Simulation summary

| Compound | Space group | Method | Cohesive energy by AFQMC [eV per atom] | Share of the cohesive energy that comes from correlation [%] |
|---|---|---|---|---|
| orthorhombic CsCuO (cesium copper oxide) | No. 63 | AFQMC on cohesion (with the RPA's size correction) | 3.46 | 56 |